r2SCAN predicts that AgGaSiTe₄ (I4̄, No. 82) has an E_form of -0.20 eV per atom.

r2SCAN predicts that intermetallic NbV₂Ru (Fm3̄m, No. 225) has a calculated density of 8.62 g/cm^3, a cohesive energy of the solid of 5.77 eV per atom and a DOS at EF of 0.50 per eV per atom.